Formula & System & Functional & Shortest bond length Hf-O [Å] & Longest bond length Hf-O [Å] & Bond length Hf-S (to the adsorbate) [Å] \\
\hline
hydroxyl-covered monoclinic HfO$_2$($\bar{1}$11) with OH densities of 2.3 nm⁻² (terminal) and 2.3 nm⁻² (bridging) & surface Hf atom (bonded to 6 O, and to S of the adsorbate; 1.8 Å below the adsorbate-free surface's top heavy atom) beside intact adsorbed EtSH, coverage = 0.76/nm2 & r²SCAN+rVV10 & 2.05 & 2.24 & 2.81 \\